As-vacancy defect close to the HfO2-on-InAs(001) interface (InAs termination: In), site 5.0 Å inside InAs from interface 1, where the upper (001) face of InAs, terminated by cations, meets HfO2, with 4 In nearest neighbours; HISS (remark: one site in one model; the defect moves or rebonds away from this site; not converged with the cell's size; the same calculation in HSE06 missed its lab check); disproportionation energy U_eff for 2 D^q → D^(q+1) + D^(q−1), q = -2 -0.21 eV
interstitial H near the SiO2/Si0.5Ge0.5(001) interface, with the Si0.5Ge0.5 strained to Si, 4.0 Å into the Si0.5Ge0.5 from interface 2, 2 Si neighbours at charge +1, 1 Si at charge -1; DFT (r2SCAN) (remark: one site in one model; its depth differs with its charge; the same calculation in HSE06 missed its lab check); disproportionation energy U_eff for 2 D^q → D^(q+1) + D^(q−1), q = 0 -0.35 eV
interstitial H near the interface of amorphous Al2O3 on β-Ga2O3(-201), 4.2 Å into the amorphous Al2O3 from interface 2, bonded to 1 O at charge +1, bonded to 2 Al at charge -1; DFT (r2SCAN) (remark: one site in one model; its depth differs with its charge; the same calculation in HSE06 missed its lab check); disproportionation energy U_eff for 2 D^q → D^(q+1) + D^(q−1), q = 0 -2.75 eV
interstitial C near the interface of SiO2 on the polar faces of 4H-SiC (model 3), 5.4 Å into the 4H-SiC from interface 2, the C face, (000-1), of 4H-SiC against SiO2, bonded to 1 C + 2 Si at charge +2, bonded to 4 Si at charge -2; TASK (remark: one site in one model; the same calculation in HSE06 missed its lab check); disproportionation energy U_eff for 2 D^q → D^(q+1) + D^(q−1), q = +1 0.66 eV; disproportionation energy U_eff for 2 D^q → D^(q+1) + D^(q−1), q = 0 1.14 eV
nitrogen substituting for oxygen in amorphous indium zinc oxide with In:Zn = 5:1, at the position of a host O atom formerly bound to In (2.05 Å), In (2.09 Å) and In (2.09 Å); HSE06 (relaxed in HSE06) (remark: a learned potential made the glass; not checked against measurements, and a related check on crystals missed; one site in one model; may include the glass's own relaxation; includes a lasting rearrangement of the glass); effective U parameter (correlation energy) -0.81 eV
Al2O3/In0.5Ga0.5As(110) with Ga_As near the interface, at 3.1 Å into In0.5Ga0.5As off interface 1, the In0.5Ga0.5As (110) upper face bordering Al2O3, with bonds to 2 Ga and 2 In; TASK (remark: one site in one model; the same calculation in HSE06 missed its lab check); disproportionation energy U_eff for 2 D^q → D^(q+1) + D^(q−1), q = +1 0.02 eV; disproportionation energy U_eff for 2 D^q → D^(q+1) + D^(q−1), q = 0 0.98 eV; disproportionation energy U_eff for 2 D^q → D^(q+1) + D^(q−1), q = -1 -0.05 eV
V_Ga near the interface of Si3N4 on the polar faces of Al0.25Ga0.75N, d = 5.8 Å from interface 1 on the Al0.25Ga0.75N side, metal-polar Al0.25Ga0.75N (0001) contacting Si3N4, 4×N coordination; TASK (remark: one site in one model; the defect moves or rebonds away from this site; the same calculation in HSE06 missed its lab check); disproportionation energy U_eff for 2 D^q → D^(q+1) + D^(q−1), q = +3 0.60 eV; disproportionation energy U_eff for 2 D^q → D^(q+1) + D^(q−1), q = +2 0.00 eV; disproportionation energy U_eff for 2 D^q → D^(q+1) + D^(q−1), q = +1 -0.72 eV; disproportionation energy U_eff for 2 D^q → D^(q+1) + D^(q−1), q = 0 1.17 eV
Si monovacancy near the interface between SiO2 and Si(111), 3.8 Å from interface 2 into the Si, bonded to 4 Si atoms; HISS (remark: one site in one model; a nearby site is lower; a lower state of another sort isn't counted; includes a wider rearrangement of the stack; the defect moves or rebonds away from this site; the same calculation in HSE06 missed its lab check); disproportionation energy U_eff for 2 D^q → D^(q+1) + D^(q−1), q = 0 1.69 eV; disproportionation energy U_eff for 2 D^q → D^(q+1) + D^(q−1), q = -1 0.15 eV
H interstitial near the Si(001) interface with Si2N2O, site in a-Si2N2O at 0.1 Å from interface no. 2, bound to 1 N in the +1 state and to 1 Si in the -1 state; TASK (remark: one site in one model; its depth differs with its charge; the same calculation in HSE06 missed its lab check); disproportionation energy U_eff for 2 D^q → D^(q+1) + D^(q−1), q = 0 -1.06 eV
N_O near the SiO2/GaN polar-face interfaces, 2.0 Å into a-SiO2 from interface 2, N-face GaN(000-1)/a-SiO2, site bonded to 1 Ga and 1 Si; DFT (r2SCAN) (remark: one site in one model; the same calculation in HSE06 missed its lab check); disproportionation energy U_eff for 2 D^q → D^(q+1) + D^(q−1), q = +1 0.57 eV; disproportionation energy U_eff for 2 D^q → D^(q+1) + D^(q−1), q = 0 0.79 eV
O interstitial near the amorphous HfO2/monolayer MoS2 interface, 0.0 Å into the monolayer MoS2 from interface 2, bonded to 1 Hf + 1 S at charge 0, bonded to 1 Hf + 1 S at charge -2; HISS (remark: one site in one model; includes a wider rearrangement of the stack; not converged with the cell's size; the same calculation in HSE06 missed its lab check); disproportionation energy U_eff for 2 D^q → D^(q+1) + D^(q−1), q = -1 -0.10 eV
V_N center near the BN (hexagonal)/WSe2 (monolayer) interface, 1.9 Å into the h-BN from interface 1, at a site bonded to 3 B; HSE06+D3(BJ) (remark: one site in one model; includes a wider rearrangement of the stack; not converged with the cell's size; this method missed its lab check); disproportionation energy U_eff for 2 D^q → D^(q+1) + D^(q−1), q = 0 0.56 eV
N on O's site in amorphous Ga-Zn oxide (Ga:Zn = 2:1), at an O site originally bonded to Ga at 1.94 Å, Zn at 1.97 Å, Zn at 1.98 Å, Ga at 2.13 Å; DD-PBE0 (remark: a learned potential made the glass; not checked against measurements, and a related check on crystals missed; a single hole may be bound too weakly; one site in one model; includes a lasting rearrangement of the glass); effective U parameter (correlation energy) -0.77 eV
oxygen interstitial (O_i) in a-In-Ga-Zn-O with In:Ga:Zn = 2:1:3, at a site where it rests at charge 0 as a peroxide ion, with O bonded to Zn at 1.98 Å, Zn at 2.06 Å, Zn at 2.07 Å, and O bonded to Zn at 1.92 Å, In at 2.20 Å; HISS (remark: a learned potential made the glass; not checked against measurements, and a related check on crystals missed; a single hole may be bound too weakly; one site in one model); effective U parameter (correlation energy) -0.93 eV
a Si vacancy near the interface of SiO2 on relaxed Si0.25Ge0.75(001), 1.0 Å into the Si0.25Ge0.75 from interface 1, at a site bonded to 1 Ge + 1 O + 2 Si; HISS (remark: one site in one model; a nearby site is lower; a lower state of another sort isn't counted; includes a wider rearrangement of the stack; its rebonding leaves an atom further out short of a bond; the same calculation in HSE06 missed its lab check); disproportionation energy U_eff for 2 D^q → D^(q+1) + D^(q−1), q = +1 0.50 eV; disproportionation energy U_eff for 2 D^q → D^(q+1) + D^(q−1), q = 0 0.34 eV
interstitial O atom in the vicinity of the a-HfO2/a-InGaZn4O7 interface, 1.0 Å inside a-InGaZn4O7 from interface 2, coordinated by 2 O (q = +2) or by 2 Hf and 1 Zn (q = -2); TASK (remark: one site in one model; the defect moves or rebonds away from this site; not converged with the cell's size; its depth differs with its charge; the same calculation in HSE06 missed its lab check); disproportionation energy U_eff for 2 D^q → D^(q+1) + D^(q−1), q = 0 1.76 eV